Simulation summary

Mg2TaIn in No. 123, same cell size and shape as Mg2HfIn; DFT-LDA; density of states N(E) averaged over approximately EF ± 0.2 eV 0.446 states/eV per atom; average vF 4.646 10⁵ m/s
Nb2Co2GaSb in No. 122; PET-OMat-S (machine-learned potential); formation energy per atom -0.4 eV per atom
Sc4Pd3PtBi4 in No. 215; GGA-PBEsol; V/N 22 Å³ per atom
Na2PdO2 in Cmc21; r²SCAN; V/N 13 Å³ per atom